DFT results

OFR2 predicts that the (1 0 0) monoclinic AuSnAs surface (C2) (16.7 Å film) has a calculated VBM–CBM gap of 0.00 eV. LDA gives the (10-10) hexagonal UCoSn surface (P-62m) (12.0 Å film) (remark: doubtful: differences from other cells or methods may come from unequal k-meshes, smearings or other settings) a largest local spin magnetic moment μ_spin of 1.925 Bohr magnetons. GGA-PBEsol predicts that the (100) surface of ZrAg2 (I4/mmm) (3.5 Å film) has a density of states within about 0.2 eV of the Fermi energy of 0.715 states/eV per atom. rVV10 predicts that a freestanding sheet of trigonal ordered In0.5Ga0.5S0.5Se0.5 (P3m1) (1 layer) has a cleaving energy of 0.33 J m⁻². GGA-PBEsol gives the (10-10) hexagonal Ca3AuSn3Ge2 surface (P-62m) (19.6 Å film) a density of states within about 0.2 eV of the Fermi energy of 0.388 states/eV per atom. GGA-PBEsol predicts that the (1 0 0) tetragonal NpPd2Si2 surface (I4/mmm) (4.0 Å film) (remark: not the ground state) has an average nearest-neighbor distance of 2.486 Å, a slab thickness between the outermost nuclei of 2.246 Å and a minimum atomic pair distance r_min of 2.377 Å. TM gives VCr5W2 (C2) (remark: doubtful: it includes the strain energy of another functional's geometry) an alloy formation enthalpy from the Immm parent compounds V3W and Cr3W of -37.17 meV per atom. HSE gives an erbium dopant on an indium site (site 2 of 2) in ordered In0.4Al0.6N (R3m, rhombohedral) (sublattice concentration 1/6) a net magnetic moment of the simulation cell (spin only) of 3 Bohr magnetons and a largest local spin magnetic moment μ_spin of 2.966 Bohr magnetons.